First-principles data

crystal  space group  theory  magnetic moment at the ytterbium sites with the 4f moments of thulium omitted [μB]
YbTm2S4  Pnma, #62  r2SCAN meta-GGA  0.07